DFT results

Formula; Case; Theory; Remark; Result
Si₂Cl₆* on Ni/Si-terminated NiSi(111) precovered with 2.6 PF₃/nm²; 1.16 nm² surface supercell; rev-vdW-DF2; this method missed its lab check on clean surfaces; "adsorption energy, with more negative values meaning stronger binding -0.46 eV; adsorption energy penalty vs. the clean surface (positive = weaker binding) 0.08 eV"
RuCl₃ adsorbate on the Al/Ru-terminated RuAl(110) facet; -; RPBE//rev-vdW-DF2; "the same calculation in rev-vdW-DF2 missed its lab check; some starts fell apart, so it may be short-lived"; "adsorption energy, with more negative values meaning stronger binding -3.15 eV; E_f [reference phases: Ru(s), HCl(g), H₂(g)] -0.95 eV"
acetylacetone (enol) adsorbed on 4H-SiC(000-1), with one H on each top C atom; coverage 1.02 per nm², intact; HSE06-D3//r2SCAN+rVV10; not checked against measurements; E_ad (negative values indicate attraction to the surface) -0.59 eV
ZrCl4 adsorbed on GaN(10-10), with one NH2 on each top Ga and one H on each top N; coverage 1.01 per nm², intact; RPBE-D3//r2SCAN+rVV10; not checked against measurements; E_ad (negative values indicate attraction to the surface) -2.14 eV
Ru(chd)(CO)3 adsorbed on Ru(10-15) precovered with 1.2 chd per nm²; 1.69 nm² cell, chd: 1,3-cyclohexadiene; r2SCAN+rVV10//rev-vdW-DF2; "the same calculation in rev-vdW-DF2 missed its lab check on clean surfaces; an adsorbed state may be short-lived"; adsorption energy, with more negative values meaning stronger binding -4.47 eV
atomic N adsorbed on α-quartz SiO2(10-10) with 7.6 vicinal silanols per nm²; coverage 0.76 per nm²; ωB97M-V//r2SCAN+rVV10; "the same calculation in r2SCAN+rVV10 missed its lab check; at best metastable, as a reacted form is lower in r2SCAN+rVV10; a bond of the surface opens"; "E_ad (negative values indicate attraction to the surface) -0.20 eV; adsorption energy E_ads, with ½ E(N₂) as the adsorbate reference 4.81 eV"
O₂ adsorbed on the MeCp-precovered Rh(211) surface (1.7 MeCp/nm²); 1.78 nm² surface supercell; optB88-vdW//rev-vdW-DF2; "the same calculation in rev-vdW-DF2 missed its lab check on clean surfaces; the layer rearranges into a lower form than its reference; it may split as it lands"; adsorption energy, with more negative values meaning stronger binding -2.42 eV
WOCl₄ on Si-terminated tetragonal WSi₂(112) in the presence of preadsorbed hydrogen (7.2 × 10¹⁴ atoms/cm²); 1.24 nm² surface supercell; optB88-vdW//rev-vdW-DF2; "the same calculation in rev-vdW-DF2 missed its lab check on clean surfaces; the layer rearranges into a higher form than its reference, and a lower one may exist"; adsorption energy, with more negative values meaning stronger binding -1.63 eV
NiCl₂* on Al/Ni-terminated NiAl(110) precovered with 5.3 C₂H₅/nm²; 0.94 nm² surface supercell; RPBE//rev-vdW-DF2; "the same calculation in rev-vdW-DF2 missed its lab check on clean surfaces; the layer rearranges into a lower form than its reference"; "adsorption energy, with more negative values meaning stronger binding -0.64 eV; adsorption energy penalty vs. the clean surface (positive = weaker binding) 1.36 eV"
octafluorocyclobutane adsorbed on hydroxylated bixbyite Y2O3(111), with 3.1 bridging OH per nm²; molecularly adsorbed at 0.52 per nm²; ωB97M-V//r2SCAN+rVV10; not checked against measurements; E_ad (negative values indicate attraction to the surface) -0.58 eV
SF₆ on clean β-Si₃N₄(0001); molecularly adsorbed at 0.67 per nm²; ωB97M-V//r2SCAN+rVV10; "not checked against measurements; the surface is metastable, as it has a lower form; at best metastable, as a reacted form is lower in r2SCAN+rVV10"; E_ad (negative values indicate attraction to the surface) -0.45 eV
Al(CH₃)₂Cl* on Al₃Ta(110) (Al-terminated) with 5.7 I per nm² pre-adsorbed; 1.4 nm² surface supercell; r2SCAN+rVV10//rev-vdW-DF2; the same calculation in rev-vdW-DF2 missed its lab check on clean surfaces; adsorption energy, with more negative values meaning stronger binding -1.07 eV
AlI₃ on Al/Co-terminated CoAl(110) with 17.6 preadsorbed Co atoms per nm²; 0.91 nm² surface supercell; rev-vdW-DF2; "this method missed its lab check on clean surfaces; a pose with a barely broken bond is lower; close to its periodic image, so may depend on the cell's size; an adsorbate has partly split; an adsorbed state may be short-lived; it may split as it lands; a ligand has nearly left the adsorbed molecule"; adsorption energy, with more negative values meaning stronger binding -4.08 eV
SiMe4 adsorbed on Si(100)-(2×1), with one NH2 and one H on each dimer, and every NH2 on the same side of the row; molecularly adsorbed at 0.85 per nm²; r2SCAN+rVV10; not checked against measurements; E_ad (negative values indicate attraction to the surface) -0.37 eV
W(CO)6 adsorbed on Ge(100)-(2×1), with one H on each dimer atom; coverage 0.78 per nm², intact; rev-vdW-DF2//r2SCAN+rVV10; not checked against measurements; E_ad (negative values indicate attraction to the surface) -0.37 eV
Ta(NMe2)5 adsorbed on fluorinated β-Ga2O3(010), with 2.9 terminal F and 8.7 bridging F per nm²; molecularly adsorbed at 0.73 per nm²; rev-vdW-DF2//r2SCAN+rVV10; "not checked against measurements; partly dissociated, with a bond stretched by over 18%; the surface is metastable, as it has a lower form; a bond of the surface opens"; E_ad (negative values indicate attraction to the surface) -2.41 eV
Co(CO)3(NO) adsorbed on Co/Si-terminated CoSi(100) precovered with 2.6 N(CH3)2 per nm²; 1.17 nm² cell; r2SCAN+rVV10//rev-vdW-DF2; "the same calculation in rev-vdW-DF2 missed its lab check on clean surfaces; a pose with a barely broken bond is lower; an adsorbed state may be short-lived; it may split as it lands; the slab's lower magnetic state isn't used"; adsorption energy, with more negative values meaning stronger binding -2.46 eV
AlCl₃(ads) on (Al,Ir)-terminated IrAl(110) with Cl preadsorbed at 7.8 nm⁻²; 1.02 nm² surface supercell; rev-vdW-DF2; "this method missed its lab check on clean surfaces; an adsorbed state may be short-lived; it may split as it lands"; "adsorption energy, with more negative values meaning stronger binding 0.83 eV; adsorption energy penalty vs. the clean surface (positive = weaker binding) 2.91 eV"
TiBr4 adsorbed on Al-terminated Al3Ti(110) precovered with 5.7 C2H5 per nm²; 1.4 nm² cell; RPBE//rev-vdW-DF2; the same calculation in rev-vdW-DF2 missed its lab check on clean surfaces; adsorption energy, with more negative values meaning stronger binding 0.26 eV
CH₂NH/D0_23-ZrAl₃(110) (Al-terminated); -; r2SCAN+rVV10//rev-vdW-DF2; the same calculation in rev-vdW-DF2 missed its lab check; "adsorption energy, with more negative values meaning stronger binding -1.92 eV; reaction energy to form it from the gases CH₄, NH₃ and H₂ 0.77 eV"
HCOOH on CO-precovered Ir(211) (9.1 CO/nm²); 1.09 nm² surface supercell; r2SCAN+rVV10//rev-vdW-DF2; the same calculation in rev-vdW-DF2 missed its lab check on clean surfaces; "adsorption energy, with more negative values meaning stronger binding -0.89 eV; adsorption energy penalty vs. the clean surface (positive = weaker binding) 0.46 eV"
ZrCl₄ on chlorine-treated α-Al₂O₃(0001) with 5.1/nm² terminal Cl and 5.1/nm² bridging OH; molecularly adsorbed at 0.73 per nm²; ωB97M-V//r2SCAN+rVV10; not checked against measurements; E_ad (negative values indicate attraction to the surface) -0.46 eV
EtOH adsorbed on hydroxylated monoclinic ZrO2(-111), with 2.3 terminal OH, 2.3 bridging OH and 2.3 H2O per nm²; molecularly adsorbed at 0.75 per nm²; RPBE-D3//r2SCAN+rVV10; not checked against measurements; E_ad (negative values indicate attraction to the surface) -0.95 eV
cyclo[CH₂CH₂CH₂CHCH] adsorbed on an Al/Cu-terminated η2-CuAl(001) slab (axes b < c < a); -; rev-vdW-DF2; this method missed its lab check; "adsorption energy, with more negative values meaning stronger binding -1.30 eV; formation energy referenced to gas-phase CH₄ and H₂ 3.51 eV"
chd adsorbed on Mo(110) precovered with 8.0 Cl per nm²; 1.12 nm² cell, chd: 1,3-cyclohexadiene; r2SCAN+rVV10//rev-vdW-DF2; the same calculation in rev-vdW-DF2 missed its lab check on clean surfaces; adsorption energy, with more negative values meaning stronger binding -0.44 eV
SiH₃Cl adsorbed on Si-terminated tetragonal MoSi₂(112) precovered with 4.0 N(CH₃)₂ per nm²; 1.24 nm² surface supercell; RPBE//rev-vdW-DF2; the same calculation in rev-vdW-DF2 missed its lab check on clean surfaces; "adsorption energy, with more negative values meaning stronger binding 0.21 eV; adsorption energy penalty vs. the clean surface (positive = weaker binding) 0.07 eV"
AlMe2(OiPr) adsorbed on bare wurtzite ZnO(10-10); molecularly adsorbed at 0.75 per nm²; ωB97M-V//r2SCAN+rVV10; "not checked against measurements; counts from the monomer, though the vapour can be largely dimers"; E_ad (negative values indicate attraction to the surface) -3.29 eV
atom of chlorine bound to the silicon-terminated (110) face of Mo₃Si already covered with 3.7 N(CH₃)₂ units per square nanometer; 1.35 nm² surface supercell; RPBE//rev-vdW-DF2; "the same calculation in rev-vdW-DF2 missed its lab check on clean surfaces; the layer rearranges into a higher form than its reference, and a lower one may exist; the search may have missed a lower arrangement of the layer"; "adsorption energy, with more negative values meaning stronger binding -2.46 eV; adsorption energy penalty vs. the clean surface (positive = weaker binding) 0.42 eV"
HCN adsorbed on Si-terminated TaSi2(10-12) precovered with 7.9 Si per nm²; 1.53 nm² cell; r2SCAN+rVV10//rev-vdW-DF2; the same calculation in rev-vdW-DF2 missed its lab check on clean surfaces; "adsorption energy, with more negative values meaning stronger binding -1.69 eV; adsorption energy penalty vs. the clean surface (positive = weaker binding) 0.53 eV"
PF₃ adsorbed on Si-terminated PtSi(011) (axes b < a < c) precovered with 10.1 Si per nm²; 1.58 nm² surface supercell; optB88-vdW//rev-vdW-DF2; the same calculation in rev-vdW-DF2 missed its lab check on clean surfaces; adsorption energy, with more negative values meaning stronger binding -0.36 eV
SiH₂Cl₂ on a c(2×2)-Cl/Cu(100) surface with half a monolayer of Cl in the fourfold hollows; molecularly adsorbed at 0.99 per nm²; rev-vdW-DF2; not checked against measurements; E_ad (negative values indicate attraction to the surface) -0.29 eV
CF2 adsorbed on hydroxylated MgO(111), with 13.1 bridging OH per nm²; coverage 1.09 per nm², intact; rev-vdW-DF2//r2SCAN+rVV10; "not checked against measurements; at best metastable, as a reacted form is lower in r2SCAN+rVV10"; E_ad (negative values indicate attraction to the surface) -0.71 eV